Formula	Symmetry	Theory	Result
La5Ge3S	P6_3/mcm	r2SCAN	local magnetic moment on Ge -0.04 Bohr magnetons
YCo2Zn10	Fmmm	r2SCAN	local magnetic moment on Y 0.03 Bohr magnetons; local magnetic moment on Co 1.56 Bohr magnetons
Ba2EuAlO5	P21	r2SCAN	local magnetic moment on Eu 5.91 Bohr magnetons
CaLa2IrO6	P21/c	r2SCAN	local magnetic moment on Ir 0.49 Bohr magnetons
Ga2CrTe4	P-3m1	r2SCAN+rVV10	local magnetic moment on Cr 3.59 Bohr magnetons
Ag4CuPd3O8	C2/m	r2SCAN	local magnetic moment on Cu -0.03 Bohr magnetons
CoPt5	P4/mmm	r2SCAN	local magnetic moment on Co 2.27 Bohr magnetons
Ca3MnN4	Pmn2_1	r2SCAN	local magnetic moment on Mn 0.85 Bohr magnetons
Co8Ga	I4/mmm	r2SCAN	local magnetic moment on Ga -0.06 Bohr magnetons
CaEu2(BO3)2	C2/m	r2SCAN	local magnetic moment on Eu 6.78 Bohr magnetons
Mo5Cr	Cmmm	r2SCAN	local magnetic moment on Cr 1.13 Bohr magnetons
FePt5	Amm2	r2SCAN	local magnetic moment on Fe 3.49 Bohr magnetons